Simulation summary

Task: estimate the HSE result for trigonal BeHPSr (P3m1, no. 156).
Answer: enthalpy of formation -0.82 eV per atom

Task: estimate the r²SCAN result for cubic dimagnesium germanide (remark: without LO-TO splitting).
Answer: highest optical phonon frequency at Γ 262 cm⁻¹

Q: What does HSE give for rhombohedral Ca2In4O7S (R3m, no. 160)?
A: The computed energy band gap is 2.68 eV.

Task: estimate the r²SCAN result for monoclinic As2In4NP (Cm, no. 8) (external pressure of 0.5 GPa).
Answer: mean atomic volume 24.0 Å³/atom

Task: estimate the DFT-LDA result for Nb3AlC (Pm-3m) (remark: without LO-TO splitting).
Answer: highest optical phonon frequency at Γ 709 cm⁻¹

Task: estimate the PBEsol+DMFT result for tetragonal AlFe2Si (P4/mmm, no. 123) (ε_biax = -3.6% in the (100) plane).
Answer: largest long-lived d-shell local moment in the paramagnetic state 0.200 μ_B, largest instantaneous d-shell moment m_inst 1.576 μ_B and mass enhancement factor 1.376

Task: estimate the r²SCAN result for AgZnInTe2Se (P1).
Answer: maximum zone-centre vibrational frequency of the computational cell 218.0 cm⁻¹ and energy relative to the composition-weighted average of AgZnInTe3 and AgZnInSe3 in their Cm forms 6.453 meV atom⁻¹

Task: estimate the MACE-MPA-0 (machine-learned potential) result for tetragonal La6O2Pb3 (I4/mmm, no. 139).
Answer: enthalpy of formation -1.49 eV per atom